Computed values

Cu2MgSiSe4 in Pmn21, neutral Cu vacancy
functional: r²SCAN
vacancy-induced change in total magnetic moment: 0.00 μ_B

CuGeAsTe in Pca2_1, neutral Te vacancy defect
functional: r²SCAN+rVV10
vacancy-induced change in total magnetic moment: 0.00 μ_B

tetragonal lanthanum vanadate, neutral O vacancy defect
functional: r²SCAN
vacancy-induced change in total magnetic moment: 0.00 μ_B

Cd3Te2Se in Cc, neutral Cd vacancy defect
functional: r²SCAN+rVV10
vacancy-induced change in total magnetic moment: 0.00 μ_B

InZr3N2 in P63/mmc, neutral N vacancy
functional: r²SCAN
vacancy-induced change in total magnetic moment: 0.00 μ_B

Ti4Rh4SnSb3 in P-43m, neutral Sb vacancy defect
functional: r²SCAN
vacancy-induced change in total magnetic moment: 0.00 μ_B

Hf2Zr2N3 in R-3m, neutral N vacancy defect
functional: r²SCAN
vacancy-induced change in total magnetic moment: 0.00 μ_B

barium metasilicate in C2/c, neutral Si vacancy defect
functional: r²SCAN
vacancy-induced change in total magnetic moment: 2 μ_B

ordered Ge0.25Si0.75 in P-4m2, neutral Si vacancy defect
functional: r²SCAN
vacancy-induced change in total magnetic moment: 1.88 μ_B

La9Ni5O19 in Fmm2, neutral O vacancy
functional: r²SCAN
vacancy-induced change in total magnetic moment: 0.00 μ_B

NbMo2O6 in P4_2nm, neutral Mo vacancy defect
functional: r²SCAN+U
vacancy-induced change in total magnetic moment: 2 μ_B

ZnBeSe2 in I-42d, neutral Se vacancy defect
functional: HSE
vacancy-induced change in total magnetic moment: 0.00 μ_B

Y3InO6 in Ia-3, neutral O vacancy defect
functional: r²SCAN
vacancy-induced change in total magnetic moment: 0.00 μ_B

HgGa2Se3 in P2_1/m, neutral Se vacancy defect
functional: r²SCAN+D4
vacancy-induced change in total magnetic moment: 0.00 μ_B

macedonite (lead titanium oxide), neutral O vacancy defect
functional: r²SCAN
vacancy-induced change in total magnetic moment: 0.00 μ_B

MgNiO2 in P4/mmm, neutral Ni vacancy defect
functional: r²SCAN+U
vacancy-induced change in total magnetic moment: 0.00 μ_B